Simulation summary

- KNa2SbCl6 in R3, sodium-site lead (site 1 of 2), 1-in-8 replacement: DFT-LDA (remark: doubtful: the moment doesn't fit the electron count, so bands are partly filled on this k-mesh) net μ_spin per cell 0.804 μB, largest local spin magnetic moment μ_spin 0.166 μB